r2SCAN+rVV10 run on clean (0001) surface of ruthenium, surface Ru atom (bonded to 9 Ru, and to W of the adsorbate; 0.1 Å below the adsorbate-free surface's top heavy atom) beside intact adsorbed W(NtBu)2(NMe2)2, coverage 0.63 × 10¹⁴ cm⁻² (remark: partly dissociated, with a bond stretched by over 18%; at best metastable, as a reacted form is lower) finished: minimum Ru–Ru bond length = 2.55 Å, longest Ru-Ru bond distance = 2.79 Å, d(Ru–W_ads) = 2.35 Å